We ran r2SCAN on Co4Ga3Al (space group P4/mmm) and found that its bulk modulus is 202 GPa.
We ran PET-MAD-S 1.6 (machine-learned potential) on Al$_{3}$Ga$_{5}$N$_{4}$P$_{4}$ (space group P1) and found that its bulk modulus is 120 GPa.
When ordered InP$_{0.5}$Sb$_{0.5}$ (space group I$\bar{4}$2d) is calculated with PET-OMAD-S (machine-learned potential), the bulk modulus is 53 GPa.
We ran PBEsol on RaZnPF (space group P4/nmm) and found that its bulk modulus is 59 GPa.
When MnFe$_{2}$PtNi$_{2}$ (space group Pm) is calculated with r2SCAN, the bulk modulus is 137 GPa.
We ran PET-MAD-S 1.6+D3(BJ) (machine-learned potential) on Hg2Zn3S4Se (space group Cm) and found that its bulk modulus is 66 GPa.
When Pt$_{5}$Pd$_{3}$ (space group P4/mmm) is calculated with PBEsol, the bulk modulus is 258 GPa.
We ran PET-OMat-S (machine-learned potential) on MgTl2SiTe4 (space group I-42m) and found that its bulk modulus is 20 GPa.